Calculated properties

Compound; Space group; Method; DOS at the Fermi level [per eV per atom]
NiPd₄In₅; P4/mmm; r2SCAN; 0.33
In₆Ga₂Bi; C2/m; r2SCAN; 0.41